Computed values

At the r2SCAN+rVV10 level, K₂PtSb₂ (space group Cmmm) shows a formation energy of -0.45 eV per atom.
At the r2SCAN+rVV10 level, NiSe6I2 (space group P-1) shows a formation energy of -0.07 eV per atom.
According to r2SCAN, CaTbPd₂P₂ (space group P6₃/mmc) has a formation energy of -1.28 eV per atom.
At the r2SCAN+U level, NiO2 (space group Fd-3m) shows a formation energy of -0.68 eV per atom.
At the r2SCAN level, SrPb₄Bi₅Cu₅O₁₀Se₅ (space group P4/n) shows a formation energy of -0.99 eV per atom.
At the r2SCAN+rVV10 level, Y4C7 (space group P21/c) shows a formation energy of -0.47 eV per atom.
At the r2SCAN level, ScNiGa₂ (space group Cmcm) shows a formation energy of -0.69 eV per atom.
At the r2SCAN level, Li₂Pr₂Ge₃ (space group Cmcm) shows a formation energy of -0.79 eV per atom.